1. scandium trialuminide in Pm-3m, cubic, Sb substituting for Al (Sb_Al), rich limits set by the pure elements or spontaneous vacancies, ignoring other compounds: r2SCAN meta-GGA (remark: not checked against measurements) solution energy (Al-rich, Sb from bulk Sb) 0.90 eV, solution energy (Sc-rich, Sb from bulk Sb) 0.25 eV
2. an extra Ni atom in amorphous SiO2 with one OH group to six Si, charge +1, Fermi level at mid-gap, mean over cells' lowest sites: DD-PBE0 on r2SCAN geometries (remark: not checked against measurements; the glass is a bond-switching model) solution energy (against a free Ni atom) -2.60 eV
3. TaC in Fm-3m, Os on C's site: RPBE on r2SCAN geometries (remark: not checked against measurements) solution energy (against bulk Os and diamond) 6.62 eV
4. diniobium nitride in P-31m, trigonal, vanadium at an interstitial site: optB86b-vdW on r2SCAN geometries (remark: not checked against measurements; it pushes an atom of N off its site) solution energy (against bulk V) 5.56 eV
5. titanium carbide in Fm-3m, cubic, one O atom captured by the Ti monovacancy, O next to 5 Ti and 2 C, host C displaced off the lattice sites, including the vacancy's formation, O taken from H2O with release of H2, removed Ti referred to the pure element: PBEsol on rescaled r2SCAN geometries (remark: not checked against measurements) solution energy (without zero-point energy) 3.60 eV, solution energy (with zero-point energy from r2SCAN) 3.38 eV
6. nickel monoaluminide in Pm-3m, cubic, Os substituting for Al (Os_Al): PBEsol on r2SCAN geometries (remark: not checked against measurements) solution energy (against bulk Os and bulk Al) 2.59 eV
7. nickel monosilicide in Pnma, orthorhombic, one O atom captured by the Si monovacancy, O next to 1 Si and 3 Ni, including the vacancy's formation, O taken from H2O with release of H2, removed Si referred to the pure element: r2SCAN+rVV10 on rescaled r2SCAN geometries (remark: not checked against measurements) solution energy (without zero-point energy) 3.11 eV, solution energy (with zero-point energy from r2SCAN) 2.89 eV
8. Ti2AlC in P63/mmc, hexagonal, Ge substituting for Al (Ge_Al): optB86b-vdW on r2SCAN geometries (remark: not checked against measurements) solution energy (against bulk Ge and bulk Al) -0.62 eV
9. an extra Y atom in amorphous La2O3, charge +3, Fermi level at mid-gap, mean over cells' lowest sites: PBEsol on r2SCAN geometries (remark: not checked against measurements; a learned potential made the glass; the glass settled further in some cells) solution energy (against bulk Y) -6.67 eV, solution energy (against a free Y atom) -11.29 eV
10. Li_i in amorphous TeO2, charge +1, Fermi level at mid-gap, mean over cells' lowest sites: DD-PBE0 on r2SCAN geometries (remark: not checked against measurements; a learned potential made the glass) solution energy (against a free Li atom) -4.44 eV
11. molybdenum monocarbide in P-6m2, hexagonal, Ga substituting for Mo (Ga_Mo): r2SCAN meta-GGA (remark: not checked against measurements) solution energy (against bulk Ga and bulk Mo) 4.26 eV
12. TiSi2 in Cmcm, Pd on Ti's site: r2SCAN meta-GGA (remark: not checked against measurements) solution energy (against bulk Pd and bulk Ti) 2.73 eV
13. Ti2CN in I41/amd, tetragonal, one Cl atom captured by the Ti monovacancy, Cl next to 5 Ti and 4 C and 5 N, host C displaced off the lattice sites, including the vacancy's formation, Cl taken from Cl2 gas, removed Ti referred to the pure element: r2SCAN+rVV10 on rescaled r2SCAN geometries (remark: not checked against measurements) solution energy (without zero-point energy) 6.56 eV, solution energy (with zero-point energy from r2SCAN) 6.61 eV
14. zirconium carbide in Fm-3m, cubic, Li substituting for Zr (Li_Zr), rich limits set by the pure elements or spontaneous vacancies, ignoring other compounds: RPBE on r2SCAN geometries (remark: not checked against measurements) solution energy (Zr-rich, Li from bulk Li) 4.87 eV, solution energy (C-rich, Li from bulk Li) 4.00 eV
15. an extra Ir atom in amorphous MgSiO3, charge +3, Fermi level at mid-gap, mean over cells' lowest sites: r2SCAN meta-GGA (remark: not checked against measurements; a learned potential made the glass) solution energy (against bulk Ir) 6.23 eV, solution energy (against a free Ir atom) -0.88 eV
16. Ni2Si in Pnma, La on Ni's site, the lowest of the inequivalent sites, rich limits set by the pure elements or spontaneous vacancies, ignoring other compounds: r2SCAN meta-GGA (remark: not checked against measurements) solution energy (Ni-rich, La from bulk La) 4.64 eV, solution energy (Si-rich, La from bulk La) 3.85 eV
17. Mo2C in Pbcn, Sn on Mo's site, rich limits set by the pure elements or spontaneous vacancies, ignoring other compounds: RPBE on r2SCAN geometries (remark: not checked against measurements) solution energy (Mo-rich, Sn from bulk Sn) 3.12 eV, solution energy (C-rich, Sn from bulk Sn) 2.84 eV
18. Ti2N in P42/mnm, Sb on N's site, rich limits set by the pure elements or spontaneous vacancies, ignoring other compounds: RPBE on r2SCAN geometries (remark: not checked against measurements) solution energy (Ti-rich, Sb from bulk Sb) 4.55 eV, solution energy (N-rich, Sb from bulk Sb) 8.11 eV
19. tantalum disilicide in P6222, hexagonal, H at an interstitial site (H_i), most stable site, H next to 2 Si and 2 Ta, H taken from H2 gas: r2SCAN meta-GGA (remark: not checked against measurements) solution energy (without zero-point energy) 1.01 eV, solution energy (with zero-point energy) 1.07 eV
20. trimolybdenum silicide in Pm-3n, cubic, Fe substituting for Si (Fe_Si): RPBE on r2SCAN geometries (remark: not checked against measurements) solution energy (against bulk Fe and bulk Si) 1.49 eV
21. an extra Rh atom in amorphous AlN, charge -1, Fermi level at mid-gap, mean over cells' lowest sites: HSE06 on r2SCAN geometries (remark: not checked against measurements; a learned potential made the glass) solution energy (against a free Rh atom) -3.05 eV
22. ruthenium in P63/mmc, hexagonal, K substitutional (K_Ru): PBEsol on r2SCAN geometries (remark: not checked against measurements) solution energy (against bulk K) 6.63 eV
23. zirconium disilicide in Cmcm, orthorhombic, Li at an interstitial site (Li_i): PBEsol on r2SCAN geometries (remark: not checked against measurements) solution energy (against bulk Li) 0.90 eV
24. tantalum in P42/mnm, tetragonal, Ag at an interstitial site (Ag_i): r2SCAN meta-GGA (remark: not checked against measurements) solution energy (against bulk Ag) 4.43 eV
25. molybdenum phosphide in P-6m2, hexagonal, Bi substituting for Mo (Bi_Mo): PBEsol on r2SCAN geometries (remark: not checked against measurements) solution energy (against bulk Bi and bulk Mo) 5.98 eV
26. NbN in P-6m2, In on Nb's site, rich limits set by the pure elements or spontaneous vacancies, ignoring other compounds: RPBE on r2SCAN geometries (remark: not checked against measurements) solution energy (Nb-rich, In from bulk In) 5.01 eV, solution energy (N-rich, In from bulk In) 3.10 eV
27. Ta4N5 in I4/m, tetragonal, Ru substituting for N (Ru_N), the lowest of the inequivalent sites, rich limits set by the pure elements or spontaneous vacancies, ignoring other compounds: optB86b-vdW on r2SCAN geometries (remark: not checked against measurements) solution energy (Ta-rich, Ru from bulk Ru) 1.88 eV, solution energy (N-rich, Ru from bulk Ru) 3.93 eV
28. Sb_i in amorphous Si3N4, charge -1, Fermi level at mid-gap, mean over cells' lowest sites: HSE06 on r2SCAN geometries (remark: not checked against measurements; a learned potential made the glass; the guest binds to a flaw of the glass in some cells) solution energy (against a free Sb atom) 0.89 eV
29. Ta4N3 in I4/mmm, tetragonal, Al substituting for N (Al_N), vacancy-ordered rock-salt structure, the lowest of the inequivalent sites: optB86b-vdW on r2SCAN geometries (remark: not checked against measurements) solution energy (against bulk Al and N2) 7.68 eV
30. an extra Mo atom in amorphous Ge2As3Se5, charge 0, mean over cells' lowest sites: r2SCAN+rVV10 on r2SCAN geometries (remark: not checked against measurements; a learned potential made the glass; the guest binds to a flaw of the glass in some cells) solution energy (against bulk Mo) 0.14 eV, solution energy (against a free Mo atom) -5.85 eV
31. pentatitanium trisilicide in P63/mcm, hexagonal, Fe substituting for Ti (Fe_Ti), the lowest of the inequivalent sites: RPBE on r2SCAN geometries (remark: not checked against measurements) solution energy (against bulk Fe and bulk Ti) 0.71 eV
32. Mo2N in I41/amd, Fe on N's site: r2SCAN meta-GGA (remark: not checked against measurements; the host's order may not be its lowest; the perfect host can distort, which makes this less sure; the ideal crystal is unstable in this method) solution energy (against bulk Fe and N2) 4.83 eV